KMn6(P3O10)(P2O7)2 in P21/m, no. 11; r²SCAN+U; energy above hull: 0.0 meV/atom; density: 3.56 g/cm³
Fe2Pt2Cu in C2/m, no. 12; r²SCAN; net moment: 1.40 μB/atom
MgNiRuGa in Pmmm, no. 47; r²SCAN; energy of formation: -0.27 eV/atom
Ca3V2Si4O14 in C2/c, no. 15; HSE06; calculated band gap: 3.15 eV
NaAg5Cl8 in I-4, no. 82; r²SCAN+rVV10; nearest neighbours (Ag–Cl): 2.53 Å; nearest neighbours (Na–Cl): 2.66 Å
La2CuSi3 in Imm2, no. 44; r²SCAN; states at the Fermi level: 0.46 per eV per atom
WPd4Au in Pmmm, no. 47; r²SCAN; states at Fermi level with spin-orbit coupling: 0.54 per eV per atom
Sc4RhZnGa2 in R-3m, no. 166; r²SCAN (remark: metallic, and in good metals electrons carry most of the heat); bulk over shear modulus: 2.19; longitudinal sound speed: 5.30 km/s; transverse sound speed: 2.82 km/s; mean sound speed: 3.15 km/s; Debye temperature: 358 K; minimum lattice thermal conductivity: 0.88 W/(m K)
BaSbO2I in Cmcm; r²SCAN + spin-orbit coupling; r2SCAN gap with the coupling: 2.98 eV
Sc5Ir6In in Immm, no. 71; r²SCAN; permittivity at 633 nm (ε1): -6.6; permittivity at 633 nm (ε2): 15
Ba2AgGa3 in Fmmm; r²SCAN; permittivity at 633 nm (ε1): -5.0; permittivity at 633 nm (ε2): 8.8
EuCrF5 in P21/c, no. 14; r²SCAN+U; states at the Fermi level per eV per atom of its element (Eu 5d): 0.010; states at the Fermi level per eV per atom of its element (Eu 4f): 4.21; states at the Fermi level per eV per atom of its element (Cr 3d): 0.39; states at the Fermi level per eV per atom of its element (F 2p): 0.022
Hf3VMn8 in Cm, no. 8; r²SCAN; energy of formation: -0.10 eV/atom
PbCuP2O7 in P21/c, no. 14; r²SCAN+U; nearest neighbours (P–O): 1.51 Å; nearest neighbours (Cu–O): 1.94 Å; nearest neighbours (Pb–O): 2.48 Å
CaCuSn2 in Cmcm, no. 63; r²SCAN; density: 5.91 g/cm³
RhPd3Zn4 in Pmmm, no. 47; r²SCAN; interband ε2 (3 eV): 11; interband ε2 (5 eV): 7.0
BaBi(CO3)2 in C2/c; r²SCAN; permittivity at 633 nm (ε1): 1.9; permittivity at 633 nm (ε2): 0.08
Zn11In3 in Immm, no. 71; r²SCAN; nearest neighbours (Zn–Zn): 2.55 Å; nearest neighbours (Zn–In): 2.96 Å
SrVO3 in I4/mcm, no. 140; r²SCAN+U; mean Bader basin volume (Sr): 15.1 Å³; mean Bader basin volume (V): 6.7 Å³; mean Bader basin volume (O): 11.9 Å³
NaTlCuI3 in P21/m, no. 11; r²SCAN+rVV10; nearest neighbours (Cu–I): 2.59 Å; nearest neighbours (Na–I): 3.11 Å; nearest neighbours (Tl–I): 3.41 Å
LaYNiPd in Amm2, no. 38; r²SCAN; interband ε2 (0.5 eV): 54; interband ε2 (0.75 eV): 38; interband ε2 (1 eV): 23; interband ε2 (1.25 eV): 20; interband ε2 (1.5 eV): 18; interband ε2 (2 eV): 18
La2U2S9 in Pmma, no. 51; r²SCAN; volume: 21.5 Å³/atom
SrPt2Bi2 in P4/nmm, no. 129; r²SCAN+rVV10; states at the Fermi level: 0.50 per eV per atom
Ba3In2P4 in C2/c, no. 15; r²SCAN+rVV10; elastic constant (C46): 2.8 GPa
Hf3MnCo2 in P4/mmm; r²SCAN + spin-orbit coupling; magnetic anisotropy constant: 0.26 MJ/m³; magnetic anisotropy energy: 0.076 meV per magnetic atom; spin magnetisation: 0.16 T
Tl3CrSn2Se6 in C2/m; r²SCAN+rVV10; energy of formation: -0.54 eV/atom
Sc2PaIO8 in Cmmm, no. 65; r²SCAN; energy of formation: -2.72 eV/atom
Zr12In3Bi in Pmmm, no. 47; r²SCAN; mean Bader charge (Zr): 0.53 e; mean Bader charge (In): -1.58 e; mean Bader charge (Bi): -1.55 e
MnFeF5 in C2/c, no. 15; r²SCAN+U; hole mass (normal to the bc plane): 0.76 m_e; hole mass (along b): 3.8 m_e; hole mass (along c): 6.4 m_e
RuIr5Ga6 in Immm, no. 71; r²SCAN; absorption of a small sphere in water (400 to 700 nm): 14 μm²/μm³; absorption of a small sphere in water (700 to 1350 nm): 6.8 μm²/μm³
K6ICl5 in C2/m, no. 12; r²SCAN+rVV10; electron density of states mass: 0.43 m_e; effective density of conduction states at 300 K: 7e+18 per cm³; distance to the next conduction band: 1.84 eV; hole mass: 10 m_e; hole density of states mass: 7.7 m_e; effective density of valence states at 300 K: 5.3e+20 per cm³
SrCl6F2 in P-1, no. 2; r²SCAN+rVV10; calculated band gap: 1.93 eV